DFT results

r2SCAN+U predicts that PbNi(SeO3)2 [Cmc21] has a separation of the two highest valence bands in the VBM spin channel of 0.00 eV.
r2SCAN+rVV10 gives Rb₂Bi₂USe₆ [No. 12] a separation of the two highest valence bands in the VBM spin channel of 0.00 eV.